Computed values

Compound	Symmetry	Case	Method	Remark	Result
Ru	P63/mmc	P migration by the interstitial mechanism, at the highest saddle for diffusion along [001], P next to 3 Ru	r2SCAN	-	nearest P–Ru separation 2.02 Å; distance between the P atom and the closest Ru site of the perfect lattice 1.56 Å; site-to-site distance d for the P jump 2.13 Å
substitutional P on Al sites at the Σ3 (112)[1-10] STGB in CsCl-structured RuAl	-	4.59 solute atoms/nm²	r2SCAN	the solute's site lies off the boundary plane	shortest P-Ru contact 2.35 Å; shortest P-Al contact 2.70 Å; net Bader charge of the P solute atom -0.44 e; increase in normal expansion over the pure, solute-free grain boundary -0.05 Å